Computed values

[r²SCAN] Si2CN4 in Aea2, Cr substituting for Si: Bader charge of the Cr atom (defect charge +2) = 1.95 e, Bader charge of the Cr atom (defect charge +1) = 1.91 e, Bader charge of the Cr atom (defect charge 0) = 1.84 e, Bader charge of the Cr atom (defect charge -1) = 1.69 e, Bader charge of the Cr atom (defect charge -2) = 1.39 e